At the r2SCAN level, S on As's site in cubic BAs in F-43m (neutral, 1 unpaired electron) shows an on-site force constant of S along the softest direction of 9.2 eV/Å², an intermediate principal on-site spring constant k_mid of sulfur of 16.5 eV/Å² and an on-site force constant of S along the stiffest direction of 16.5 eV/Å².

At the r2SCAN level, S incorporated on the O sublattice (S_O) in rutile SnO2 in P4_2/mnm, no. 136 (uncharged) shows an on-site force constant of S along the softest direction of 4.0 eV/Å², an intermediate principal on-site spring constant k_mid of sulfur of 18.3 eV/Å² and an on-site force constant of S along the stiffest direction of 32.2 eV/Å².